DFT results

Formula	System	Theory	Remark	Core-level Ge 2p binding-energy shift (relative to the perfect crystal) [eV]	Initial-state part of the Ge 2p shift (relative to the perfect crystal) [eV]	Final-state (screening) part of the Ge 2p shift (relative to the perfect crystal) [eV]
diamond-cubic Ge	substitutional N dopant neighboring a substitutional C dopant, at the measured lattice, charge -3, atom: Ge with 1 N at 1.87 Å and 3 Ge at 2.44 to 2.45 Å, 1.9 Å from the defect	r2SCAN ΔSCF	such values missed their lab check; one k-point can split like atoms by about 0.3 eV	-0.18	-0.34	0.16